First-principles data

crystal & symmetry & system & method & remark & calculated band gap of the perfect crystal [eV] \\
\hline
zinc sulfide ZnS & P6_3mc & (11-20) inversion domain boundary with the IDB* structure, laterally translated relative to the ideal structure, repeat distance of 30 Å & HSE06 on r2SCAN geometries & not checked against measurements & 3.443 \\
SiC & F-43m & intrinsic stacking fault on (111), under 3% compressive strain along the plane's normal, counting the work against that constant stress, repeated every 49 Å & TASK on r2SCAN geometries & not checked against measurements & 1.712 \\